First-principles data

Q: What does HISS give for Ti2Li [I4/mmm]?
A: The lowest zone-center optical phonon frequency (negative if imaginary) is 125.5 cm-1.

Task: estimate the PET-OMat-S (machine-learned potential) result for full-Heusler AuBa<sub>2</sub>Sb.
Answer: lowest zone-center optical phonon frequency (negative if imaginary) 35.06 cm-1